Computed values

Pb2(BF4)F3 in Fdd2 by PBE => mass density 4.90 g/cc, E_hull (compound itself excluded from the hull) 17 meV per atom, E_coh 4.58 eV atom⁻¹
orthorhombic NiBi2 in No. 57 by PBEsol => mass density 11.32 g/cc, total DOS at the Fermi energy 0.52 per eV per atom
monoclinic KMn2O3(OH) in No. 11 by r²SCAN+U+rVV10 => mass density 4.05 g/cc, E_hull (compound itself excluded from the hull) 45 meV per atom
trigonal Ba2AlRuO6 in No. 164 by r2SCAN => mass density 6.31 g/cc, E_hull (compound itself excluded from the hull) -19 meV per atom, E_coh 5.66 eV atom⁻¹